PBEsol on r2SCAN+rVV10 geometries run on a shorted capacitor of wurtzite AlN (0001) between Ru(0001) electrodes, 8 cation planes thick, hcp Ru strained to fit the film, abrupt single-domain model, with 1/3 H added for each outermost cation at its top interface (remark: not checked against measurements) finished: energy of the up-polarized state relative to the down-polarized state = -0.40 J m⁻²
r2SCAN+rVV10 run on a shorted capacitor of tetragonal (P4mm) PbZr0.5Ti0.5O3 (001) between Co-ended CoAl(001) electrodes, 16 cation planes thick, ending in (Zr,Ti)O2 below and PbO above, ordered alloy, CsCl-type CoAl strained to fit the film, abrupt single-domain model (remark: not checked against measurements; an energy is sensitive to spin) finished: energy of the up-polarized state relative to the down-polarized state = 0.16 J m⁻²
PBEsol with a finer k-mesh on r2SCAN+rVV10 geometries run on zero-bias MIM junction of FE HfO₂(111) (Pca2_1) with Ru(0001) on both sides, 6 cation planes thick, hcp Ru strained to fit the film, abrupt single-domain model, polarization counted from cubic fluorite, with 1/2 O removed and 1/2 N added for each outermost cation at its top interface (remark: not checked against measurements) finished: energy of the up-polarized state relative to the down-polarized state = -0.21 J m⁻²
LDA on r2SCAN+rVV10 geometries run on short-circuited TiN(111)/ZrO₂(001)/TiN(111) capacitor with a polar Pca2_1 film and Ti-terminated electrodes, 8 cation planes thick, rock-salt TiN strained to fit the film, abrupt single-domain model, polarization counted from cubic fluorite, with 1 O removed for each outermost cation at its top interface (remark: not checked against measurements) finished: energy of the up-polarized state relative to the down-polarized state = -0.11 J m⁻²
spin-polarized r2SCAN+rVV10 on geometries relaxed without spin run on a shorted capacitor of wurtzite Al0.67Sc0.33N (0001) between Mo(110) electrodes, 8 cation planes thick, ordered alloy with zigzag chains of the rarer cation, bcc Mo strained to fit the film, single domain, with Y in place of all the outermost cations at its top interface (remark: not checked against measurements; an interface reacted; an energy is sensitive to spin) finished: energy of the up-polarized state relative to the down-polarized state = 0.12 J m⁻²
PBEsol with a finer k-mesh on r2SCAN+rVV10 geometries run on short-circuited TiN(111)/HfO₂(001)/TiN(111) capacitor with a polar Pca2_1 film and Ti-terminated electrodes, 8 cation planes thick, rock-salt TiN strained to fit the film, abrupt single-domain model, polarization counted from cubic fluorite, with 1/2 O added for each outermost cation at its top interface (remark: not checked against measurements) finished: energy of the up-polarized state relative to the down-polarized state = 0.00 J m⁻²
PBEsol with a finer k-mesh on r2SCAN+rVV10 geometries run on a shorted capacitor of tetragonal (P4mm) PbTiO3 (001) between VN(001) electrodes, 16 cation planes thick, ending in TiO2 below and PbO above, rock-salt VN strained to fit the film, abrupt single-domain model (remark: not checked against measurements; the electrode is strained by up to 5.3%) finished: energy of the up-polarized state relative to the down-polarized state = 0.11 J m⁻²